Computed values

We ran r2SCAN+rVV10 on Ag(100) slab, initially bare, with Cl surface coverage of 3.0 atoms per square nanometre (1.33 nm^2 surface supercell) (remark: from a provisional projection) and found that its mean Cl-Ag ICOHP (added Cl bonded to 4 Ag) is -0.69 eV and its mean Cl-Ag bond order ICOBI (added Cl bonded to 4 Ag) is 0.11.